compound	space group	case	theory	computed direct gap E_g,dir [eV]
LaYAl2O6	No. 121	-3% (001) biaxial strain, out-of-plane dimension fixed	HSE06@PBE	5.315